| Compound | System | Functional | Remark | (-1/-2) charge transition level above the a-Hf0.5Zr0.5O2 VBM [eV] | (-1/-2) charge transition level below the CBM of amorphous Hf0.5Zr0.5O2 [eV] | (-1/-2) charge transition level above the a-SiO2 VBM [eV] | (-1/-2) charge transition level below the CBM of amorphous SiO2 [eV] |
|---|---|---|---|---|---|---|---|
| O_i near the a-Hf0.5Zr0.5O2/a-SiO2 interface | 1.2 Å from interface 1 in a-Hf0.5Zr0.5O2, bonded to 3 Zr for q = +1 and to 3 Zr for q = -2 | HSE06 | one site in one model; a metastable level; includes a wider rearrangement of the stack; the defect moves or rebonds away from this site; this method missed its lab check | 1.28 | 4.03 | 2.04 | 5.43 |